First-principles data

a-In-Ga-O (cation ratio In:Ga = 3:1), O atom (bonded to 3 Ga; 3.07 Å from the defect) at an O vacancy holding two H (charge +2; as one H on metal and a hydroxyl; the missing O was bonded to 1 In and 2 Ga; nearest metals In at 1.8 Å, Ga at 1.8 Å, Ga at 2.7 Å, Ga at 2.9 Å and Ga at 3.5 Å) by LAK on r²SCAN geometries (remark: such values missed their lab check; a learned potential made the glass) → quadrupole coupling C_Q of ¹⁷O 6.64 MHz
an intermediate of the gas-phase ligand exchange MoI4 + Al(CH3)2Cl → MoClI3 + Al(CH3)2I, triplet, with both the old and the new bonds by ωB97M-V//ωB97X-D3(BJ) (remark: not checked against measurements) → enthalpy at 298 K relative to the separated reactants -63.9 kJ/mol
the gas-phase dissociation RhOI2⁺ (rearranged) → RhOI + I⁺ by ωB97M-V//ωB97X-D3(BJ) (remark: not checked against measurements; includes a large, rough spin-orbit shift; unsure, as CCSD(T) disagrees) → dissociation energy at 0 K 2.83 eV
Si dangling bond back-bonded to three N atoms near the interface of Si<sub>3</sub>N<sub>4</sub> on the polar faces of GaN, 5.1 Å into the amorphous Si3N4 from interface 2, the N face, (000-1), of GaN against Si3N4, total charge 0, reaction: Si-H + H′2 → Si-H′ + HH′ by r²SCAN (remark: one path at one site in one model; a route with other bond changes is lower; not checked against measurements) → forward barrier 2.70 eV, reverse barrier 2.70 eV
P42/nmc-phase HfO<sub>2</sub> whose cation sites are 6.25% La and whose O sites are 1.56% vacant, the vacancies compensating the dopant, -3% biaxial strain relative to the polar phase's (001) plane, lowest-energy orientation for this phase, one Hf<sub>30</sub>La<sub>2</sub>O<sub>63</sub> SQS cell by r²SCAN+rVV10 (remark: the tetragonal cell is distorted, and is tetragonal only on average) → mean Bader charge of La 2.14 e, mean Bader charge of Hf 2.72 e, mean Bader charge of O -1.36 e
dissociation of adsorbed cyclo[C(C(CH<sub>2</sub>)<sub>2</sub>)CH(O)CHC(C)CHCH] into cyclo[C(C(CH)(CH<sub>2</sub>))CH(O)CHC(C)CHCH]* and H* on Ru(0001) by harmonic transition-state theory on r²SCAN+rVV10//rev-vdW-DF2 (remark: the same calculation in rev-vdW-DF2 missed its lab check on barriers) → log10 of the forward rate constant in s⁻¹ (200 °C) 4.5, log10 of the forward rate constant in s⁻¹ (300 °C) 6.1, log10 of the forward rate constant in s⁻¹ (400 °C) 7.2, log10 of the backward rate constant in s⁻¹ (300 °C, per site at unit coverages) 6.5
Si(100)(2×1) with 0.5 ML OH and 0.5 ML H paired on each dimer, with OH confined to one side of the row, C atom (in a molecule with no bond to the surface; bonded to 3 H and C) of intact adsorbed acetic acid, at a coverage of 0.85/nm² by HSE06 ΔSCF on r²SCAN+rVV10 geometries (remark: not checked against measurements; at best metastable, as a reacted form is lower) → core-level C 1s binding-energy shift (relative to C bonded to 3 H and C in gaseous AcOH) -1.35 eV
gaseous dicobalt octacarbonyl (Co2(CO)8), Co atom (bonded to 5 C and Co; one of 2 alike), isolated molecular species by r²SCAN ΔSCF on r²SCAN+rVV10 geometries (remark: its calibration, in a metal, may not carry over; less sure for a transition metal in a compound) → core-level Co 2p3/2 binding energy (from the vacuum level, calibrated to one measured line) 787.29 eV
the gas-phase dissociation GeMeI3⁻ → GeI3⁻ + CH3 by ωB97M-V//ωB97X-D3(BJ) (remark: not checked against measurements) → dissociation energy at 0 K 1.16 eV
gas-phase reaction RuCp2 + SiH(NH2)3 → RuHCp + Si(NH2)3(cyclo[CHCHCHCHCH]), second reactant: a molecular model of a hydride on nitride; surface modeled: silicon nitride by ωB97X-D3(BJ) → Ru-H distance (new bond in the first product) 1.66 Å, Ru-H Mayer bond order (new bond in the first product) 0.91, Hirshfeld charge on the Ru in the first product 0.30 e, Si-C distance (new bond in the second product) 1.91 Å, Si-C Mayer bond order (new bond in the second product) 0.92, Hirshfeld charge on the Si in the second product 0.45 e
wurtzite ZnO alloyed with Li and Ga at 8.33% and 8.33% of the cation sites, respectively, no applied stress, one SQS realization with cell contents Zn<sub>40</sub>Li<sub>4</sub>Ga<sub>4</sub>O<sub>48</sub> by GGA-PBEsol (remark: the same calculation in r2SCAN+rVV10 missed its lab check) → optical permittivity perpendicular to c 4.97, optical permittivity along c 5.00
gas-phase reaction SnCl2(NCMe) → SnCl2 + MeCN, NCMe: acetonitrile by a collision-limit estimate on PBE0-D3(BJ) (remark: not checked against measurements) → log10 of an upper bound on the high-pressure rate constant in s⁻¹ (200 °C) 10.3, log10 of an upper bound on the high-pressure rate constant in s⁻¹ (300 °C) 11.4, log10 of an upper bound on the high-pressure rate constant in s⁻¹ (400 °C) 12.2